DFT results

* La₂MgSi₂Te₂ (P-3m1, No. 164): phonons alone in PBEsol, at 300 K electron MFP at 300 K 9.5 nm
* KNbMoO₆ (P1, No. 1): r2SCAN mass density 4.37 g cm⁻³, energy relative to the most stable decomposition products 14 meV/atom, E_coh 5.82 eV atom⁻¹
* CsAcGeSe₄ (P2₁, No. 4): r2SCAN mass density 5.15 g cm⁻³, energy relative to the most stable decomposition products -53 meV/atom, E_coh 4.05 eV atom⁻¹
* ScFeC₂ (P4/nmm, No. 129): r2SCAN E_f -0.29 eV atom⁻¹
* Y₂Ge₃ (Immm, No. 71): r2SCAN E_f -0.81 eV atom⁻¹
* Ca₃Y₆Cu₅Si₅ (Amm2, No. 38): r2SCAN (remark: the magnetic order is undecided) maximum on-site magnetic moment 0.06 μB, μ_0M 0.01 T, Fermi-level spin polarization magnitude 1 %, E(lowest non-FM order) − E(FM) 3 meV per magnetic atom
* CsHBrCl (Ima2): r2SCAN+rVV10 mass density 3.30 g cm⁻³, energy relative to the most stable decomposition products 1 meV/atom, E_coh 2.84 eV atom⁻¹
* RbIBr₂ (R-3m, No. 166): r2SCAN r2SCAN electronic dielectric constant 3.73
* Pd5AlP (P4/mmm): r2SCAN E_f -0.68 eV atom⁻¹
* CaCdTi₂O₆ (R3, No. 146): r2SCAN net magnetic moment μ 0.00 μB per atom
* CsAc₂CuTeSe₃ (Cmcm, No. 63): HSE06 calculated E_g (direct) 2.29 eV
* TaNb2InC2 (R3m): r2SCAN root mean square Fermi velocity 3.34 10⁵ m/s
* Li₄FeSb₂ (P4₁22, No. 91): r2SCAN maximum on-site magnetic moment 3.26 μB, μ_0M 0.00 T, E(lowest non-FM order) − E(FM) -84 meV per magnetic atom
* CaMg₃Ni₂H₈ (C2/c, No. 15): r2SCAN+rVV10 atomic volume 10.1 A^3/atom
* alpha-BaZn2As2 (Pnma): HSE06 net magnetic moment μ 0.00 μB per atom
* GaPH₂Cl₂ (Imm2, No. 44): r2SCAN+D4 net magnetic moment μ 0.00 μB per atom
* VO2F (Pc): HSE06 calculated E_g (direct) 3.19 eV
* Th₄C₃N (Pm-3m, No. 221): isotropic Eliashberg theory in PBEsol superconducting transition temperature from isotropic Eliashberg theory 8.0 K
* VSbO₄ (Pmn2₁, No. 31): PBEsol mass density 3.91 g cm⁻³; vs measured: VSbO4 (P42/mnm): density 5980 kg/m³
* V₂CP MAX phase: PBEsol lowest principal resistivity ρ_min at 300 K (phonon scattering only) 15.56 uOhm cm, resistivity anisotropy ρ_max/ρ_min 1.36, electron-phonon resistivity at 77 K in the Ziman approximation 1.04 uOhm cm, temperature coefficient of the phonon-limited resistivity at 300 K 0.46 % per K, electron mean free time in the Drude model at 300 K 14.7 fs, unscreened plasma energy ħω_p calculated with the PBEsol functional 4.20 eV
* KHgCl (P4/nmm, No. 129): r2SCAN+rVV10 mass density 5.26 g cm⁻³, E_coh 2.41 eV atom⁻¹, DOS at the Fermi level 0.095 per eV per atom
* MgAg₂Zn (P4/mmm, No. 123): r2SCAN E_f -0.13 eV atom⁻¹
* RbSbO₂ (C2/c, No. 15): r2SCAN atomic volume 21.1 A^3/atom
* MgAl₃ (Pm-3m, No. 221): r2SCAN with the coupling to phonons r2SCAN Sommerfeld coefficient 4.48 mJ/(mol K²)
* RbIrP (P4/nmm): vdW-DF3-opt2 net magnetic moment μ 0.00 μB per atom
* LiYMgAs₂ (P3m1, No. 156): HSE06 ion-clamped dielectric constant 9.29, frequency of the lowest Γ-point optical mode 114 cm-1, highest zone-centre vibrational frequency including the LO shift 368 cm-1
* LiCuGa (P63/mmc), wavelength: 250, thickness: 10: PBEsol plasma energy (minimum over polarisation directions) 7.19 eV, intermediate principal plasma energy normalized to the largest 0.91, 250 nm reflectivity 64 %, −ε′/ε″ (250 nm) 1.21, L* 87, a* 10
* TlCa₂AsTe₄ (Cm, No. 8): r2SCAN ion-clamped dielectric constant 13.52, frequency of the lowest Γ-point optical mode 41 cm-1, highest zone-centre vibrational frequency including the LO shift 198 cm-1
* TbHgPb (P-62m, No. 189): r2SCAN mass density 11.71 g cm⁻³, DOS at the Fermi level 0.58 per eV per atom
* Al₅AsO₉ (Cmc2₁, No. 36): r2SCAN+rVV10 mass density 3.47 g cm⁻³, E_coh 6.15 eV atom⁻¹
* Ti2In5 (P4/mbm): r2SCAN E_f -0.25 eV atom⁻¹
* TiOF2 (P4/mmm): the Bethe-Salpeter equation (on r2SCAN's bands) lowest singlet exciton binding energy from the Bethe–Salpeter equation 0.960 eV, E(first bright exciton) − E(S_1) 60 meV, total oscillator strength density of the lowest-lying bright exciton 9.55 per nm³, first bright exciton's oscillator strength in its most strongly absorbed polarisation 28.6 per nm³, singlet–triplet energy gap ΔE_ST 106.6 meV